Q: What does PBE0-D3(BJ)//ωB97X-D3(BJ) give for the formation of the Nb(OH)₃⁺/OH⁻ ion pair in electron collisions with free Nb(OH)₄ molecules (remark: not checked against measurements)?
A: The minimum energy thermochemically required for the reaction at 0 K is 9.12 eV.

Task: estimate the B2GP-PLYP-D3(BJ)//ωB97X-D3(BJ) result for the gas-phase dipolar dissociation e⁻ + GeF<sub>3</sub>(NH<sub>2</sub>) → GeF<sub>3</sub>⁻ + NH<sub>2</sub>⁺ + e⁻ (remark: not checked against measurements).
Answer: minimum energy thermochemically required for the reaction at 0 K 11.21 eV

Q: What does ωB97M-V//ωB97X-D3(BJ) give for the gas-phase electron-impact dissociative ionization C<sub>2</sub>F<sub>3</sub> + e⁻ → F⁺ + CF<sub>2</sub>C + 2e⁻ (parent molecule: trifluorovinyl radical) (remark: not checked against measurements)?
A: The minimum energy thermochemically required for the reaction at 0 K is 21.85 eV.

Q: What does CCSD(T)//ωB97X-D3(BJ) give for the loss of Cl⁻ from PtCl(CO) on gas-phase electron attachment to leave neutral Pt(CO) (remark: not checked against measurements; includes a large, rough spin-orbit shift)?
A: The minimum energy thermochemically required for the reaction at 0 K is -0.55 eV.

Task: estimate the ωB97M-V//ωB97X-D3(BJ) result for the gas-phase dissociative ionization e⁻ + AlCl3(NCMe) → AlCl3 + MeCN⁺ + 2 e⁻ (NCMe: acetonitrile) (remark: not checked against measurements).
Answer: minimum energy thermochemically required for the reaction at 0 K 13.08 eV

Task: estimate the ωB97M-V//ωB97X-D3(BJ) result for the gas-phase dissociative ionization e⁻ + iPrCp → C5H4⁺ (SMILES [C]1C=CC=C1) + iPr + 2 e⁻ (parent molecule: isopropylcyclopentadienyl radical) (remark: not checked against measurements).
Answer: minimum energy thermochemically required for the reaction at 0 K 12.92 eV

Q: What does ωB97M-V//ωB97X-D3(BJ) give for the gas-phase dissociative ionization e⁻ + GeCl3(SMe) → GeCl2(SMe)⁺ + Cl + 2 e⁻ (remark: not checked against measurements)?
A: The minimum energy thermochemically required for the reaction at 0 K is 11.43 eV.

Task: estimate the B2GP-PLYP-D3(BJ)//ωB97X-D3(BJ) result for dissociative electron ionisation of an isolated WHCl<sub>5</sub> molecule into WHCl<sub>4</sub>⁺, atomic chlorine and 2 outgoing electrons (remark: not checked against measurements).
Answer: minimum energy thermochemically required for the reaction at 0 K 10.32 eV